Ag5Sn intermetallic [P2/m] | HISS | density of states N(E) averaged over approximately E_F ± 0.4 eV: 0.245 states/eV per atom
In3Zn3Ag3Ti2Zr [Cmm2] | DFT-PBEsol | density of states N(E) averaged over approximately E_F ± 0.4 eV: 0.535 states/eV per atom | Voigt–Reuss–Hill shear modulus: 43.00 GPa | Young's modulus (Voigt–Reuss–Hill average): 113.8 GPa | ω_max(Γ) of the simulation cell: 231.6 cm-1 | mixing enthalpy with respect to P4mm TiAgZnIn and P4mm ZrAgZnIn: 3.188 meV per atom | Poisson's ratio ν_H in the Hill approximation: 0.323
BiSe2 [Ibam] | DFT-r2SCAN | density of states N(E) averaged over approximately E_F ± 0.4 eV: 0.223 states/eV per atom
SnGaRh6Ca2Ge2 [P-6m2] | rev-vdW-DF2 | density of states N(E) averaged over approximately E_F ± 0.4 eV: 0.532 states/eV per atom
Al4Ga2N3As3 [P3m1] | DFT (LDA) | density of states N(E) averaged over approximately E_F ± 0.4 eV: 0.088 states/eV per atom
ordered Hf1.5Zr0.5S [P-3m1] | DFT-r2SCAN | density of states N(E) averaged over approximately E_F ± 0.4 eV: 0.307 states/eV per atom | ω_max(Γ) of the simulation cell: 364.6 cm-1 | mixing enthalpy with respect to P-3m1 Zr2S and P-3m1 Hf2S: 2.323 meV per atom
Hf2VMoGa2 intermetallic [P-4m2] | DFT (LDA) | density of states N(E) averaged over approximately E_F ± 0.4 eV: 0.687 states/eV per atom
AlPt [Pmma], on the lattice of CoPt | PBEsol+SOC | density of states N(E) averaged over approximately E_F ± 0.4 eV: 0.276 states/eV per atom